First-principles data

wurtzite AlN, Ca-Hf pair (Ca<sub>Al</sub>–Hf<sub>Al</sub>), charge -1, spin 1/2, about C1 symmetry, nucleus: Al with 4 N at 1.89 to 1.92 Å, 2.99 Å from the atom with the most spin by hybrid DFT (HSE06) (remark: the isotropic part lacks core polarization) -> isotropic ²⁷Al HFCC 14.0 MHz, ²⁷Al dipolar hyperfine coupling b (A<sub>∥</sub> = a<sub>iso</sub> + 2b) 7.16 MHz